Calculated properties

ωB97M-V//ωB97X-D3(BJ) run on reactant complex of the gas-phase protolysis WH2Cp2 + HCl → WHCp2Cl + H2, in the singlet electronic state (remark: not checked against measurements) finished: enthalpy at 298 K with respect to the infinitely separated reactants = -33.5 kJ/mol
ωB97M-V//ωB97X-D3(BJ) run on complex formed between WF6 and Si(OSiH3)3 in the gas phase before they react to yield WF5 and SiF(OSiH3)3, doublet; second reactant: a molecular model of an E′ centre, which is a threefold Si with an unpaired electron; surface modeled: silica (remark: not checked against measurements; strong spin-orbit coupling is left out) finished: enthalpy at 298 K with respect to the infinitely separated reactants = -14.3 kJ/mol
r2SCAN-D4//ωB97X-D3(BJ) (ωB97X-V for some structures) run on reactant complex of the gas-phase oxidative addition Ru(PhEt) + NH3 → RuH(PhEt)(NH2), triplet; PhEt: ethylbenzene (remark: not checked against measurements) finished: enthalpy at 298 K with respect to the infinitely separated reactants = -107.0 kJ/mol
PW6B95-D3(BJ)//ωB97X-D3(BJ) run on product complex for the gas-phase ligand-exchange reaction MoF6 + AlH(CH3)2 → MoHF5 + Al(CH3)2F, in the singlet electronic state (remark: not checked against measurements) finished: enthalpy at 298 K with respect to the infinitely separated reactants = -220.8 kJ/mol
ωB97M-V//ωB97X-D3(BJ) run on intermediate complex in the ligand exchange RuCl4 + BH3 → RuHCl3 + BH2Cl in the gas phase, singlet, with both the reactant and the product bonds (remark: not checked against measurements; a ground state's spin is unsure) finished: enthalpy at 298 K with respect to the infinitely separated reactants = -96.7 kJ/mol
PBE0-D3(BJ)//ωB97X-D3(BJ) run on an intermediate of the gas-phase ligand exchange TiCl4 + AlH(CH3)2 → TiHCl3 + Al(CH3)2Cl, singlet, with both the old and the new bonds (remark: not checked against measurements) finished: enthalpy at 298 K with respect to the infinitely separated reactants = -88.5 kJ/mol
PW6B95-D3(BJ)//ωB97X-D3(BJ) run on reactant complex of the gas-phase oxidative addition Ir(acac) + H2O → IrH(acac)(OH), singlet; acac: acetylacetonate (remark: not checked against measurements) finished: enthalpy at 298 K with respect to the infinitely separated reactants = -104.2 kJ/mol
PBE0-D3(BJ)//ωB97X-D3(BJ) run on product complex of the gas-phase reaction MoH2Cp2 + Si(OSiH3)3 → MoHCp2 + SiH(OSiH3)3, doublet; second reactant: a molecular model of an E′ centre, which is a threefold Si with an unpaired electron; surface modeled: silica (remark: not checked against measurements) finished: enthalpy at 298 K with respect to the infinitely separated reactants = -147.3 kJ/mol
PBE0-D3(BJ)//ωB97X-D3(BJ) run on the product complex of the gas-phase abstraction RuF5 + SiCl3 → RuF4 + SiCl3F, quintet (remark: not checked against measurements) finished: enthalpy at 298 K with respect to the infinitely separated reactants = -404.6 kJ/mol
r2SCAN-D4//ωB97X-D3(BJ) run on prereaction complex for gas-phase formation of AlF2I and HF from AlF3 and HI by protonolysis, in the singlet electronic state (remark: not checked against measurements) finished: enthalpy at 298 K with respect to the infinitely separated reactants = -46.1 kJ/mol
ωB97M-V//ωB97X-D3(BJ) run on product complex of the gas-phase protolysis MoCp(CO)2(NO) + HI → MoI(CO)2(NO) + CpH, in the singlet electronic state (remark: not checked against measurements) finished: enthalpy at 298 K with respect to the infinitely separated reactants = 17.8 kJ/mol
PW6B95-D3(BJ)//ωB97X-D3(BJ) run on reactant-complex minimum on the gas-phase potential energy surface for the protolysis WF6 + (CH3)2NNH2 → W(CH3N(CH3)NH)F5 + HF, in the singlet electronic state (remark: not checked against measurements) finished: enthalpy at 298 K with respect to the infinitely separated reactants = -51.6 kJ/mol
PW6B95-D3(BJ)//ωB97X-D3(BJ) run on an intermediate of the gas-phase insertion MoO2I2 + SiF2 → MoO2(SiF2I)I, singlet, with both the old and the new bonds (remark: not checked against measurements) finished: enthalpy at 298 K with respect to the infinitely separated reactants = -75.3 kJ/mol
r2SCAN-D4//ωB97X-D3(BJ) run on intermediate of the gas-phase ligand exchange Ni(CH2CHCH2)Cp + AlCl3 → NiCpCl + Al(CH2CHCH2)Cl2, singlet, with both the reactant and the product bonds (remark: not checked against measurements; spin-contaminated) finished: enthalpy at 298 K with respect to the infinitely separated reactants = -78.8 kJ/mol
ωB97M-V//ωB97X-D3(BJ) run on the reactant complex of the gas-phase reaction HfCpCl3 + Si(NH2)(OSiH3)3 → Hf(NH2)CpCl2 + SiCl(OSiH3)3, singlet; second reactant: a molecular model of an amino group on oxide; surface modeled: silicon oxynitride (remark: not checked against measurements) finished: enthalpy at 298 K with respect to the infinitely separated reactants = -99.4 kJ/mol
r2SCAN-D4//ωB97X-D3(BJ) run on prereaction complex for gas-phase formation of Ti(NH2NH)Br3 and HBr from TiBr4 and N2H4 by protonolysis, in the singlet electronic state (remark: not checked against measurements) finished: enthalpy at 298 K with respect to the infinitely separated reactants = -75.0 kJ/mol